Computed values

At the DFT-r2SCAN level, AlO6ScZn3 [R3m, #160] (P = 4.5 GPa) shows a dilatation ΔV/V of -2.411 %.